DFT results

[OFR2] Co2Ga2Sn (P-3m1): density of states within about 0.4 eV of the Fermi level = 0.741 states/eV per atom
[AM05] trigonal Sc3Ir2NiSn3 (P31m, no. 157), neutral tin-on-iridium antisite defect, 27-atom cell, from the pure elements (remark: doubtful: it includes the strain energy of another functional's geometry): defect formation energy = 1.4 eV
[BLYP] monoclinic TiPd2Au4 (C2/m, no. 12) (remark: doubtful: it includes the strain energy of another functional's geometry): energy of formation = -0.2 eV/atom
[GW (G₀W₀@r²SCAN)] (010) monoclinic Ca5MgS6 surface (C2/m, no. 12), 11.8 Å film: calculated band gap = 4.2 eV
[r2SCAN] (001) B1 YS surface, 10.9 Å film: mean distance to the nearest neighbour = 2.738 Å, distance between the film's outermost nuclei = 8.746 Å, shortest distance between two atoms = 2.694 Å
[TM] 1T-HfTe2, tin replacing hafnium, 1 in 9 (remark: doubtful: it includes the strain energy of another functional's geometry): substitution energy = 2.4 eV
[LDA] tetragonal RhPt4 (I4/m, no. 87): density of states within about 0.2 eV of the Fermi level = 1.911 states/eV per atom
[PBEsol] (110) tetragonal MgHfZrAg surface (P4mm, no. 99), 8.9 Å film: density of states within about 0.2 eV of the Fermi level = 0.914 states/eV per atom